Calculated properties

The (011) surface of MnVO4 (Cmcm) was studied in DFT-r2SCAN, where its ionization energy equals 6.9 eV.
triclinic CaGe2O5 (110) was studied in r²SCAN+rVV10, where its ionization energy equals 6.9 eV.
Within r²SCAN+rVV10, ScSb3S6 (11-20) (R-3, #148) is found to have an ionization energy of 5.9 eV.
Cd3TeSe2 (010) (Fdd2, #43) was studied in r²SCAN+rVV10, where its ionization energy equals 5.8 eV.
Within DFT-r2SCAN, Zn2TaN3 (100) (Cmc2_1, #36) is found to have an ionization energy of 5.8 eV.
Ca4ZnO5 (101) (C2/m, #12) was studied in DFT-r2SCAN, where its ionization energy equals 4.3 eV.
Within DFT-r2SCAN, zinc-blende GaN (110) (F-43m, #216) is found to have an ionization energy of 5.9 eV. As measured, GaN (P63mc) has an ionisation energy of 7.5 eV (p-type; sum of electron affinity and band gap).
Within DFT-r2SCAN, the (101) surface of Li2ZnSiTe4 (I-42m) is found to have an ionization energy of 4.9 eV.